Computed values

Q: What does LDA give for Mg2SiO4 (I-42d, tetragonal) (remark: doubtful: it includes the strain energy of another functional's geometry)?
A: The total energy with respect to the Fd-3m structure is 29.40 meV atom⁻¹.

Q: What does GGA-PBEsol give for MgAl2O4 (Imma)?
A: The total energy with respect to the Fd-3m structure is 49.83 meV atom⁻¹.

Task: estimate the r²SCAN result for inverse spinel Mg2SnO4 (Imma, orthorhombic).
Answer: total energy with respect to the Fd-3m structure -25.02 meV atom⁻¹